We ran GW (G0W0 from r2SCAN) on PbN3Br in P2_1/m and found that its absorption edge at α = 10 μm⁻¹ is 4.426 eV, its R at 589 nm is 16.25 %, its optical constant n at 589 nm is 2.350, its extinction coefficient at 589 nm is 0.000, its optical constant n at 193 nm is 2.369 and its extinction coefficient at 193 nm is 1.818. When TiAu2Al in P4/mmm is calculated with HSE06, the total magnetic moment per atom is 0.3 μB/atom. When Au2Co2TeO6 in C2/m (+3% biaxial strain in the (010) plane) is calculated with r²SCAN, the unit-cell edge length a is 5.509 angstrom, the b-axis length is 9.088 angstrom, the c is 6.526 angstrom, the density ρ is 7.700 g/cc, the mean distance to the closest neighbouring atom is 1.999 angstrom and the shortest Te–neighbor distance in the first coordination shell is 1.921 angstrom. When Al6N4PAs in P3m1 (on the lattice of Ga6N4PAs) is calculated with LDA, the calculated bandgap energy is 0.0 eV. As measured, U (Cmcm) has a shear modulus of 82.77 GPa (averaged experimental value referred to 0 K), a Young's modulus of 210 GPa (298 K), a Poisson's ratio of 0.2 (alpha, polycrystal, 298 K) and a longitudinal speed of sound of 3370 m/s, or 3.37 km/s (293 K). We ran r²SCAN on U in Cmcm and found that its electronic density of states near the Fermi level (within about 0.2 eV) is 1.951 states/eV per atom, its average vF is 3.013 10⁵ m/s, its isotropic shear modulus μ (Hill approximation) is 122.1 GPa, its isotropic Young's modulus in the Voigt–Reuss–Hill (VRH) scheme is 292.7 GPa, its Poisson's ratio νH in the Hill approximation is 0.199 and its aggregate compressional wave velocity VP is 4.013 km s⁻¹. We ran vdW-DF on NbTi2SSe5 in P3m1 and found that its electronic density of states near the Fermi level (within about 0.2 eV) is 0.421 states/eV per atom. We ran GGA-PBEsol on BaLaFeO4 in I4mm (remark: doubtful) and found that its formation enthalpy is -2.6 eV atom⁻¹. When Cs2AgAuCl6 in I4/mmm (+0.8% uniaxial strain along [001]) is calculated with GGA-PBEsol (remark: doubtful), the static k value is 14. We ran GGA-PBEsol on PrBiSe3 in Cmcm and found that its density ρ is 7.209 g/cc, its mean distance to the closest neighbouring atom is 2.885 angstrom, its unit-cell edge length a is 4.057 angstrom, its b-axis length is 13.42 angstrom, its c is 9.930 angstrom and its average distance from the Bi site to its 6 nearest neighbors is 2.904 angstrom. We ran r²SCAN on ordered Sn1.5SiGe0.5N4 in Cm (at 5 GPa) and found that its volume per atom is 11 Å³/atom. When Rb3TcO4 in I-42m (-1% uniaxial strain along [100]) is calculated with mBJ (remark: doubtful), the harmonic mean of the directional hole effective masses is 8.486 mₑ. In experiments on unstrained MnTe2 (cubic, Pa-3), the ordered moment is 5 μB (for Mn, 4.2 K). We ran LDA on MnTe2 in Cmce (-1.6% biaxial strain in the (001) plane) and found that its electronic density of states near the Fermi level (within about 0.2 eV) is 0.657 states/eV per atom, its spin polarisation near the Fermi level is -39.88 %, its maximum spin magnetic moment on a single atom is 2.204 Bohr magnetons, its energy difference ΔE with respect to the unstrained lattice is 2.669 meV/atom and its ⟨σ∥⟩ (tension positive) is -1.091 GPa.